Simulation summary

C on O's site in alpha-Al2O3 (R-3c) (net spin 1 μB at charge -1 and 0 μB at charge -2, in a metastable form at charge -1) was studied in DFT-r2SCAN (remark: such barriers missed their lab check, and real ones can be far lower), where its classical capture barrier from the configuration-coordinate curves (electron capture at charge -1) equals 0.91 eV, its Marcus capture barrier (electron capture at charge -1) equals 0.92 eV and its Marcus capture barrier (hole capture at charge -2) equals 0.84 eV.
Within DFT-HSE06, Ga substituting for Si near the Si3N4/Al0.25Ga0.75N interfaces on both polar faces (1.7 Å into amorphous Si3N4 from interface 1 (metal-polar Al0.25Ga0.75N(0001)/Si3N4), site bonded to 4 N) (remark: one site in one model; the glass itself may hold the carrier; involves a charge at which the stack's own anions bond to each other; this method missed its lab check; includes rebonding) is found to have a mass-weighted displacement ΔQ between the charge states (+1/0) of 5.0 amu^½ Å.
A C atom (in C3H11AlNO3; bonded to 3 H and N; one of 3 alike) of the adsorbed product of the step O-AlH2(NMe3)* + O3 → O-AlH(NMe3)(OOOH)* (earlier: AlH3(NMe3) binds at O-H and loses H as H2) on SiO2(101) (α-cristobalite, single SiOH: 4.9 nm⁻²) (θ = 0.61 nm⁻²) was studied in r2SCAN ΔSCF on r2SCAN+rVV10 geometries (remark: its lab check passed, but had no case like this; the product may have lower forms), where its core-level C 1s binding energy (from the vacuum level of the adsorbate-free surface, calibrated to one measured line) equals 292.26 eV.
The 10 non-hydroxyl O atoms (those within 4 Å of the defect) at interstitial H (charge +1; as a hydroxyl; nearest metals Zn at 2.4 Å, Zn at 2.5 Å, Zn at 2.5 Å, In at 2.6 Å and In at 3.0 Å) in a-In–Ga–Zn–O with cation ratio In:Ga:Zn = 2:1:2 was studied in DFT-r2SCAN (remark: not checked against measurements; a learned potential made the glass; includes a lasting rearrangement of the glass; without the cell's charged background, about 0.2 eV higher per unit of positive charge), where its mean initial-state O 1s binding-energy shift (relative to the same atoms without the defect) equals -0.05 eV.
Within DFT-r2SCAN, a Si DB (three C back bonds) with the DB atom replaced by As near the interface of SiO2 on the (0001) and (000-1) faces of 4H-SiC (0.8 Å from the SiO2/4H-SiC(0001) Si-face interface (interface 1), on the 4H-SiC side) (remark: one site in one model; not checked against measurements) is found to have a passivation reaction energy (negative if exothermic) exchanging atoms with grey As and Si (Fermi level at mid-gap of 4H-SiC) of 0.26 eV.
the reaction SiH4* + Cl* → SiH3* + HCl* on Ni-terminated δ-Ni2Si(100) (axes b < a < c) precovered with 5.7 Cl per nm² (slab area 1.05 × 10⁻¹⁴ cm² per cell) was studied in RPBE//rev-vdW-DF2 (remark: an adsorbed state may be short-lived; the barrier may be too high, as the path starts above the reactants' lowest state), where its reverse activation barrier from the separately adsorbed products equals 1.34 eV.
the reactant complex of the gas-phase protolysis Ru(OH)Cl(CO)3 + H2O → Ru(OH)2(CO)3 + HCl (singlet) was studied in PW6B95-D3(BJ)//ωB97X-D3(BJ) (remark: not checked against measurements), where its enthalpy at 298 K relative to the separated reactants equals -91.9 kJ/mol.
Si2H6 on Si-terminated NbSi2(10-12) with a preadsorbed CH3O density of 7.8 × 10¹⁴ cm⁻² (slab area 1.53 × 10⁻¹⁴ cm² per cell) was studied in RPBE//rev-vdW-DF2 (remark: the same calculation in rev-vdW-DF2 missed its lab check on clean surfaces; the surface itself rearranges; an adsorbed state may be short-lived; it may split as it lands; it binds differently on the clean surface), where its change in adsorption energy from the clean surface (positive if weaker) equals 0.28 eV.
Within DFT-r2SCAN, tin incorporated on the gallium sublattice next to a vacancy on the gallium sublattice in zinc-blende gallium monoarsenide (F-43m) (N↑ − N↓ equivalent to 2 μB at q = 0 and 1 μB at q = -1) (remark: depends on the cell's size; such energies were too low in their lab check) is found to have a vertical emission energy if radiative (electron capture at charge 0) of 0.67 eV, a vertical photoionization energy (electron release from charge -1) of 0.84 eV, a vertical emission energy if radiative (hole capture at charge -1) of 0.12 eV and a vertical photoionization energy (hole release from charge 0) of 0.28 eV.
A substitutional antimony impurity in diamond (carbon) (charge 0, spin 1/2, about C3v symmetry, nucleus: C with 4 C at 1.54 to 1.55 Å, 4.37 Å from the atom with the most spin, mean of 3 alike) was studied in r2SCAN on HSE06 geometries (remark: the cell is far too small for this state; in a test radical the isotropic part was over 25% off the all-electron value), where its isotropic ¹³C hyperfine coupling a equals 29.3 MHz and its axial ¹³C hyperfine coupling b (A∥ = a + 2b) equals 0.06 MHz.
Within DFT-HSE06, tungsten incorporated on the hafnium sublattice next to a vacancy on the oxygen sublattice in hafnium zirconate (Pc) (polar orthorhombic phase, Hf and Zr in alternate (001) planes, charge +3, spin 1/2, on the O site with 2 Hf and 2 Zr at a mean 2.19 Å, about C1 symmetry, nucleus: Hf with 7 O at 1.98 to 2.83 Å, 3.96 Å from the atom with the most spin) (remark: hardly checked against measurements for such a metal; the isotropic part lacks core polarization) is found to have a principal ¹⁷⁷Hf hyperfine value (smallest in size) of 4.36 MHz, a principal ¹⁷⁷Hf hyperfine value (middle in size) of 4.48 MHz and a principal ¹⁷⁷Hf hyperfine value (largest in size) of 5.82 MHz.
Within HISS, a regular aluminum–oxygen bond near the interface of Al2O3 on In-terminated InAs(001) (2.4 Å into the amorphous Al2O3 from interface 1, the upper cation-terminated (001) face of InAs against Al2O3, total charge 0, reaction: among the atoms of Al-O + H2, a step that breaks O-Al, O-Al, Al-O, Al-O, Al-O, Al-O and H-H and forms In-H, Al-O, Al-O, O-Al and O-H) (remark: one path at one site in one model; an end point may not be fully relaxed; not checked against measurements) is found to have a reaction energy (final less initial state) of 0.14 eV.
Within HISS, N on O's site with added H near the interface of amorphous SiO2 on β-Ga2O3(-201) (site 3.1 Å deep in the β-Ga2O3 layer from interface 1) (remark: one site in one model; a metastable level in HSE06; the passivant doesn't stay bonded at the defect; the same calculation in HSE06 missed its lab check) is found to have a transition level above valence band of β-Ga2O3 (+2/+1) of 1.67 eV and a transition level above valence band of β-Ga2O3 (+1/0) of 1.69 eV.
Within optB88-vdW//rev-vdW-DF2, Ni(dmap)2 adsorbed on Ni/Si-terminated NiSi(111) precovered with 3.9 I per nm² (1.54 nm² cell, dmap: 1-dimethylamino-2-propoxide) (remark: the same calculation in rev-vdW-DF2 missed its lab check on clean surfaces; an adsorbed state may be short-lived) is found to have a change in adsorption energy from the clean surface (positive if weaker) of 0.77 eV.
the loss of one H atom from adsorbed CH3OH to the Ru(0001) surface, leaving CH3O* and H*, at a CO precoverage of 9.8 per nm² (slab area 1.02 × 10⁻¹⁴ cm² per cell) was studied in rev-vdW-DF2 (remark: this method missed its lab check on clean surfaces' barriers; the barrier may be too high, as the path starts above the reactants' lowest state; any barrier to entering the layer is left out), where its energy of the transition state relative to the gas-phase reactant equals 0.02 eV.
SiF3OH + H2O → SiF2(OH)2 + HF (gas-phase protonolysis) was studied in transition-state theory with Eckart tunneling on ωB97M-V//ωB97X-D3(BJ) (remark: this method missed its lab check on rates), where its log10 of the reaction probability per collision (100 °C, high-pressure limit) equals -17.7, its log10 of the reaction probability per collision (200 °C, high-pressure limit) equals -15.1, its log10 of the reaction probability per collision (300 °C, high-pressure limit) equals -13.3 and its log10 of the reaction probability per collision (400 °C, high-pressure limit) equals -12.0.
an adsorbed Rh monomer at a type-B step (triangular microfacet) on Ag(111) was studied in transition-state theory on RPBE with r2SCAN+rVV10's prefactor (remark: the same calculation in r2SCAN+rVV10 missed its lab check on barriers; the adatom is metastable, as it's lower once it enters or rearranges the surface), where its rate per path of descending the step by a hop (25 °C) equals 39 s⁻¹, its rate per path of descending the step by a hop (100 °C) equals 5500 s⁻¹, its rate per path of descending the step by a hop (250 °C) equals 1.6e+06 s⁻¹ and its rate per path of descending the step by a hop (400 °C) equals 3.6e+07 s⁻¹.
the reaction HN(CH3)2* → N(CH3)2* + H* on Al-terminated γ-TiAl(110) precovered with 8.8 C per nm² (slab area 1.37 × 10⁻¹⁴ cm² per cell) was studied in harmonic transition-state theory on optB88-vdW//rev-vdW-DF2 (remark: the same calculation in rev-vdW-DF2 missed its lab check on clean surfaces' barriers; the surface itself rearranges; the layer rearranges into a lower form than its reference; the layer has a lower arrangement that the search missed; counts from the reactant's rearranged layer; may include a further rebuilding of the surface; the layer is metastable), where its log10 of the forward rate constant in s⁻¹ (200 °C) equals 10.6, its log10 of the forward rate constant in s⁻¹ (300 °C) equals 11.1 and its log10 of the forward rate constant in s⁻¹ (400 °C) equals 11.4.
The reaction 1/2 S2(g) → S(surface) on initially bare Rh(111), after adsorbing 12.1 S per nm² (0.75 nm² cell) was studied in rev-vdW-DF2//r2SCAN+rVV10 (remark: r2SCAN+rVV10 missed its lab check; a rebuilt layer, which a real surface needn't reach; r2SCAN+rVV10's magnetism here may be an artefact), where its mean reaction energy (from zero up to this coverage) equals -2.10 eV and its mean reaction energy (from 8.0 per nm² up to this coverage) equals -1.20 eV.
Within r2SCAN-D4/SMD//B3LYP-D4, In-N bond breaking by H3PO4(aq) in InN modeled as an In(OH)F(H2O)-NHIn(OH)2(H2O) cluster (3 additional explicit water molecules, 1 M etchant, pathway in which the metal first binds the incoming group) (remark: this method missed its lab check; the change with temperature is unreliable; the metal has fewer neighbors than in many solids, so may react far more easily than its film; the metal may hold too few waters; ωB97M-V's barriers on metals are below measured ones; forms with a further bridge, which can be much lower, were left out) is found to have a log10 of the Eyring rate per bond in s⁻¹ (80 °C, 1 mol/L of etchant) of 1.7 and a log10 of the Eyring rate per bond in s⁻¹ (160 °C, 1 mol/L of etchant) of 3.6.
A surface O atom (bonded to 2 Zn, and to Ga of the adsorbate; 0.2 Å above the adsorbate-free surface's top heavy atom) beside the adsorbed product of the step O-H* + GaCl3 → O-GaCl2* + HCl on hydroxylated wurtzite ZnO(0001), with 5.6 bridging OH per nm² (coverage 0.92 per nm²) was studied in r2SCAN+rVV10 (remark: the slab has an unscreened polarization field; the product may have lower forms), where its shortest bond length O-Zn equals 1.97 Å, its longest bond length O-Zn equals 2.21 Å and its bond length O-Ga (to the adsorbate) equals 1.77 Å.
Within DFT-HSE06, nitrogen incorporated on the oxygen sublattice next to a vacancy on the oxygen sublattice in zircon-type hafnium(IV) silicate (most stable geometry for each charge state) (remark: not checked against measurements) is found to have a lowest principal value of the elastic dipole (positive if it expands the crystal) (charge -1, Fermi level at the valence band top) of -3.4 eV, a middle principal value of the elastic dipole (positive if it expands the crystal) (charge -1, Fermi level at the valence band top) of 0.2 eV and a highest principal value of the elastic dipole (positive if it expands the crystal) (charge -1, Fermi level at the valence band top) of 0.3 eV.
AlAs (F-43m) with Mg on 3.12% of the Al sites (6.8×10²⁰ cm⁻³) (periodic array of neutral dopants, at the undoped r2SCAN lattice, no spin-orbit coupling) was studied in TASK on r2SCAN geometries (remark: not checked against measurements), where its Fermi level below the valence band edge (undoped host with as many holes in rigid bands) equals 0.145 eV and its density of states at the Fermi level (undoped host with as many holes in rigid bands) equals 6.9e+21 per eV per cm³.
Within DFT-PBEsol, cubic niobium(III) nitride (Fm-3m) (relaxed [111] tensile loading at a fixed hydrostatic pressure of 4 GPa, with the pressurized crystal as the stress and strain reference) (remark: in r2SCAN the structure is unstable, or nearly so, even before it's strained) is found to have a true tensile stress (at 1% tensile strain) of 1.96 GPa, a true tensile stress (at 2.5% tensile strain) of 5.15 GPa, a true tensile stress (at 5% tensile strain) of 11.0 GPa, a true tensile stress (at 7.5% tensile strain) of 16.0 GPa, a true tensile stress (at 10% tensile strain) of 20.1 GPa and a true tensile stress (at 11.2% tensile strain) of 20.9 GPa.
the aqueous cleavage of the Si-C bond of Si(OH)2F-CH2SiH3 (a cluster model of SiC or SiCO) by water (helped by NH3) (3 further explicit waters, etchant at 1 mol/L, associative path) was studied in ωB97M-V/SMD//B3LYP-D4 (remark: this method missed its lab check), where its gas-phase electronic part of the Gibbs energy barrier at 25 °C equals 45.5 kJ/mol, its continuum solvation part of the Gibbs energy barrier at 25 °C equals 17.1 kJ/mol, its zero-point part of the Gibbs energy barrier at 25 °C equals 8.0 kJ/mol, its thermal enthalpy part of the Gibbs energy barrier at 25 °C equals -2.5 kJ/mol and its entropic (-TΔS) part of the Gibbs energy barrier at 25 °C equals 59.7 kJ/mol.
adsorbed CH2CH2CO on Ir(100) was studied in optB88-vdW//rev-vdW-DF2 (remark: the same calculation in rev-vdW-DF2 missed its lab check), where its formation energy (against CH4(g), H2O(g) and H2(g)) equals 2.04 eV.
The reaction Nb-O + HF → Nb-F + H-O of one molecule with one Nb-O bond in amorphous Nb2O5 network (site selected as typical, Nb–O distance 1.83 Å, first shell of 5 O for the attacked Nb and 2 Nb for the leaving O, Nb–O–Nb = 136°) was studied in r2SCAN+rVV10 (remark: a learned potential made the glass; the attacked bond doesn't fully break), where its calculated gap of the cell at Γ (in the product) equals 3.12 eV.
W-for-Ni substitution at the Σ5 (210)[001] STGB of fluorite NiSi2 (Ni-site substitution in the boundary plane, coverage one solute per 1.30 nm²) was studied in DFT-r2SCAN (remark: not checked against measurements), where its segregation energy from a substitutional site in bulk NiSi2 (negative if bound) equals -1.20 eV.
Within DFT-r2SCAN, interstitial Al diffusion along the (11-22) twin boundary in WC-type TaN (remark: not checked against measurements; some host atoms leave their sites in the lowest form) is found to have a migration barrier (along [1-100]) of 2.65 eV, a migration barrier (along [11-2-3]) of 0.81 eV, a migration barrier in the easiest direction minus the bulk's of -1.92 eV and a migration barrier in the easiest direction minus the bulk's, plus the segregation energy of -11.36 eV.
A platinum interstitial defect in B3 aluminum monophosphide was studied in r2SCAN with HSE06 band edges (remark: a lower state may be missing; such peaks were too low in GaN), where its emission peak if radiative (electron capture at charge +1) equals 1.35 eV.
Within optB88-vdW on rev-vdW-DF2 geometries, an ordered monolayer of the thiol C7H8S (R-SH → RS* + H*, R = benzyl, H* on a surface anion) on clean GaN(10-10) (3.04 molecules per square nanometre, with 1 in the computational cell) (remark: not checked against measurements) is found to have a reaction energy per molecule (from the uncoated surface and the gas, negative if favourable) of -3.27 eV.
Within DFT-r2SCAN, Al substituting for Mo at the coincidence interface of tetragonal MoSi2(110) with Ti(0001) (one solute per 0.71 nm² of interface, lattice-matched at 4:9 surface cells with a 0.1° twist, mismatch strain of 2.8% and 2.5% taken up by Ti) (remark: not checked against measurements; an idealized interface, with no sites tried inside the Ti; the conductor would break within itself first) is found to have a free-surface segregation energy from a substitutional site in bulk MoSi2 (negative if bound) (solute on the MoSi2 fracture surface) of -3.17 eV.